First-principles data

| Crystal | Theory | Remark | Result |
|---|---|---|---|
| F-43m SiGe(110) on Pa-3 MgTe2(110) | r²SCAN+rVV10 with HSE06 band edges | - | valence band offset of SiGe with respect to MgTe2 0.975 eV; conduction band offset of SiGe with respect to MgTe2 0.241 eV |
| Fm-3m KBr(110) on Fm-3m CeO2(110), fit 2 | r²SCAN+rVV10 with HSE06 band edges | - | valence band offset of KBr with respect to CeO2 -0.346 eV; conduction band offset of KBr with respect to CeO2 1.69 eV |
| R-3m RbTmS2(10-14) on P21212 As2SO6(001) | r²SCAN+rVV10 with HSE06 band edges | 4f levels left out | valence band offset of RbTmS2 with respect to As2SO6 2.45 eV; conduction band offset of RbTmS2 with respect to As2SO6 -0.0901 eV |
| orthorhombic AlTaO4(010)/monoclinic In2Ge2O7(010) heterostructure | r²SCAN+rVV10 with HSE06 band edges | - | valence band offset of AlTaO4 with respect to In2Ge2O7 0.512 eV; conduction band offset of AlTaO4 with respect to In2Ge2O7 1.62 eV |